{"compound": "NiPRh", "space_group": "P4/nmm, #129", "system": "r2SCAN lattice parameters and atomic positions", "method": "PBEsol + Boltzmann transport with a constant mean free path", "remark": "the same calculation in r2SCAN missed its lab check", "Hall carrier concentration nH at 295 K (from the magnitude of the mean RH) [×10²² cm⁻³]": 5.89, "μH(295 K) per nm of mean free path [cm²/Vs]": 0.352}
{"compound": "gas-phase dissociative electron attachment e⁻ + IrCp(CO)(py) → IrCp(py)⁻ (rearranged) + CO", "system": "py: pyridine", "method": "B2GP-PLYP-D3(BJ)//ωB97X-D3(BJ)", "remark": "not checked against measurements", "minimum energy thermochemically required for the reaction at 0 K [eV]": 1.34}
{"compound": "SiCl2 adsorbed on the clean α-Al2O3(0001) surface", "system": "coverage 0.73 per nm², reacted: split into Si (on O) and 2 × Cl (on Al), 2 Si-Cl bonds opened", "method": "r²SCAN+rVV10", "Bader net charge of the original adsorbate [e]": 0.03, "adsorbate-induced shift of the vacuum level [eV]": 1.55}
{"compound": "CoSi", "space_group": "P213, #198", "system": "Sn at the Co position (Sn(Co))", "method": "LAK + defect scattering theory", "remark": "not checked against measurements; only the initial slope, as a whole at.% may add far less; may not be converged with the cell's size", "residual resistivity increase per at.% of defects, dilute limit [μΩ cm per at.%]": 3620}
{"compound": "the reaction Ru(tmm)* + O* → Ru* + CH2C(CH2)CH2O* on Ru(0001)", "system": "tmm: trimethylenemethane", "method": "harmonic transition-state theory on RPBE//rev-vdW-DF2", "remark": "the saddle is only one stage's, and another may be higher; a much lower path may exist; DFT didn't follow the whole path", "log10 of the forward rate constant in s⁻¹ at 200 °C, per site at unit coverages": -7.1, "log10 of the forward rate constant in s⁻¹ at 300 °C, per site at unit coverages": -3.5, "log10 of the forward rate constant in s⁻¹ at 400 °C, per site at unit coverages": -1.0, "log10 of the reverse rate constant in s⁻¹ at 300 °C, per site at unit coverages": 4.8}
{"compound": "atomic F adsorbed on hydroxylated rutile SnO2(110), with 4.7 terminal OH and 4.7 bridging OH per nm²", "system": "coverage 0.78 per nm²", "method": "r²SCAN+rVV10", "remark": "at best metastable, as a reacted form is lower in r2SCAN+rVV10", "total Bader charge summed over the adsorbate atoms, net of nuclear charge [e]": -0.54, "adsorbate-induced shift of the vacuum level [eV]": 0.30, "absolute Hirshfeld spin moment of the adsorbate [Bohr magnetons]": 0.37}
{"compound": "rearranged bare monoclinic HfO2(001) after replacement of 2.8 O/nm² with 2 F each", "system": "lateral cell area of 1.05 nm²", "method": "r²SCAN+rVV10", "Bader charge state (average net charge) of newly added F attached to 2 Hf [e]": -0.77, "d_F-Hf (avg.), added F bound to 2 Hf [Å]": 2.132}
{"compound": "amorphous In-Ga-Zn oxide (In:Ga:Zn = 1:2:1)", "system": "Ga atom (bonded to 4 O; 2.55 Å from the defect) (the higher in coupling of 2 such) at interstitial H (charge +1; as a hydroxyl; nearest metals Ga at 2.5 Å, Ga at 2.5 Å, In at 2.6 Å, Ga at 2.9 Å and Ga at 3.3 Å)", "method": "LAK on r²SCAN geometries", "remark": "such values missed their lab check; a learned potential made the glass", "⁷¹Ga quadrupole coupling C_Q (eQV_zz/h) [MHz]": 21.9}
{"compound": "amorphous In-Ga oxide (In:Ga = 1:2)", "system": "O atom (neighbours Ga at 1.82 Å (which has 4 O), Ga at 1.87 Å (5 O), Ga at 2.10 Å (5 O); 2.42 Å from the defect) at an O vacancy holding one H (charge -1; as H on metal; the missing O was bonded to 4 Ga; nearest metals Ga at 1.7 Å, Ga at 2.0 Å, Ga at 2.2 Å, Ga at 2.2 Å and Ga at 3.3 Å)", "method": "HSE06 ΔSCF on r²SCAN geometries", "remark": "not checked against measurements; a learned potential made the glass; it may ionize in a larger cell; metals trap two of the electrons, and in HSE06 such forms are almost never as stable as charge +1; without the cell's charged background, about 0.2 eV higher per unit of positive charge", "O 1s XPS binding energy shift vs. the mean over O atoms in the defect-free film [eV]": 0.05}
{"compound": "free-standing (010) slab of monoclinic (P21/c) ZrO2 with 6 cation layers", "system": "adsorbate density 2 HCl/27 Å² on each face", "method": "PBEsol on r²SCAN+rVV10 geometries", "remark": "not checked against measurements; sensitive to the arrangement of H", "absolute vacuum-level difference between the two surfaces [eV]": 0.00}
{"compound": "gaseous MoO2(acac)2⁻", "system": "doublet, anion of: bis(acetylacetonato)dioxomolybdenum", "method": "ωB97X-D3(BJ)", "net atomic charge of molybdenum in the Hirshfeld scheme [e]": 0.76, "Hirshfeld partial charge of each terminal O ligand at the Mo center [e]": -0.48, "Hirshfeld charge on each acetylacetonato ligand [e]": -0.40, "Hirshfeld spin density on Mo": 0.71, "Hirshfeld spin population per terminal O on the central Mo": 0.08, "Hirshfeld spin population on each acetylacetonato ligand": 0.06}
{"compound": "fluorite-type CoSi2", "space_group": "Fm-3m, #225", "system": "W at the Co position (W(Co))", "method": "DFT (PBEsol)", "remark": "not checked against measurements", "formation energy relative to the unstrained crystal at -1.5% hydrostatic volume strain [meV]": 191, "formation energy relative to the unstrained crystal at +1.5% hydrostatic volume strain [meV]": -185, "ΔEf at -2% biaxial strain in the (001) plane, lowest-energy defect orientation [meV]": -17, "ΔEf at +2% biaxial strain in the (001) plane, lowest-energy defect orientation [meV]": -558, "change in defect formation energy at -1% strain under uniaxial stress along [100], most favorable orientation [meV]": -93, "change in defect formation energy at +1% strain under uniaxial stress along [100], most favorable orientation [meV]": -92}